## C4H6Cl10Si4 (P-1, triclinic), at 8 GPa
r2SCAN+D3(BJ) results
electron effective mass: 0.97 electron masses

## Cs2 Si1 Zn1 (Cmcm, orthorhombic), -2% biaxial strain in the (001) plane
HSE06 results
electron effective mass: 0.48 electron masses